Computed values

At the r2SCAN+rVV10 with HSE06 band edges level, Mg_Dy in Al3Cl12Dy (space group P3112) (remark: 4f levels left out) shows a transition level ε(+/0) measured from the VBM of 0.20 eV, a transition level ε(+/0) measured down from the CBM of 5.50 eV, a transition level ε(0/−) measured from the VBM of 1.22 eV and a transition level ε(0/−) measured down from the CBM of 4.48 eV.
At the r2SCAN with HSE06 band edges level, v_Fe in loellingite iron diarsenide shows a transition level ε(+/0) measured from the VBM of 0.39 eV and a transition level ε(+/0) measured down from the CBM of 0.92 eV.